First-principles data

| formula | system | theory | remark | result |
|---|---|---|---|---|
| Br-covered Si(001)-2×1 | neutral Al atom on Si's site, 2.36 nm² cell | rev-vdW-DF2//r2SCAN+rVV10 | r2SCAN+rVV10 missed its lab check | segregation energy from the ninth atomic layer to the top atomic layer (negative if favourable) -0.72 eV; segregation energy from the ninth atomic layer to the second atomic layer (negative if favourable) -0.04 eV; segregation energy from the ninth atomic layer to the third atomic layer (between the dimer rows) (negative if favourable) -0.22 eV; segregation energy from the ninth atomic layer to the third atomic layer (under a dimer row) (negative if favourable) 0.10 eV; segregation energy from the ninth atomic layer to the fourth atomic layer (between the dimer rows) (negative if favourable) -0.15 eV; segregation energy from the ninth atomic layer to the fourth atomic layer (under a dimer row) (negative if favourable) 0.08 eV |
| clean Si(001)-2×1, strained by −3.0% in its plane | neutral N atom on Si's site, 2.22 nm² cell | rev-vdW-DF2//r2SCAN+rVV10 | r2SCAN+rVV10 missed its lab check; includes a rearrangement of the surface | segregation energy from the ninth atomic layer to the top atomic layer (negative if favourable) -1.94 eV; segregation energy from the ninth atomic layer to the third atomic layer (between the dimer rows) (negative if favourable) 0.04 eV; segregation energy from the ninth atomic layer to the third atomic layer (under a dimer row) (negative if favourable) -1.31 eV; segregation energy from the ninth atomic layer to the fourth atomic layer (between the dimer rows) (negative if favourable) -0.03 eV; segregation energy from the ninth atomic layer to the fourth atomic layer (under a dimer row) (negative if favourable) -1.16 eV; segregation energy from the ninth atomic layer to the sixth atomic layer (negative if favourable) -0.17 eV |
| Br-covered Si(001)-2×1 | neutral Pb atom on Si's site, 2.36 nm² cell | rev-vdW-DF2//r2SCAN+rVV10 | r2SCAN+rVV10 missed its lab check | segregation energy from the ninth atomic layer to the top atomic layer (negative if favourable) -0.35 eV; segregation energy from the ninth atomic layer to the second atomic layer (negative if favourable) -0.22 eV; segregation energy from the ninth atomic layer to the third atomic layer (between the dimer rows) (negative if favourable) -0.23 eV; segregation energy from the ninth atomic layer to the third atomic layer (under a dimer row) (negative if favourable) 0.01 eV; segregation energy from the ninth atomic layer to the fourth atomic layer (between the dimer rows) (negative if favourable) -0.23 eV; segregation energy from the ninth atomic layer to the fourth atomic layer (under a dimer row) (negative if favourable) 0.15 eV |